First-principles data

Q: What does r2SCAN give for the Sc-Ni-Ga compound ScNiGa in C2/m, no. 12?
A: The mean Bader atomic volume of scandium is 11.2 Å^3, the mean Bader atomic volume of nickel is 17.6 Å^3 and the mean Bader atomic volume of gallium is 18.2 Å^3.

Task: estimate the r2SCAN result for ScZrTi in Cmcm.
Answer: density of states at the Fermi energy 1.03 per eV per atom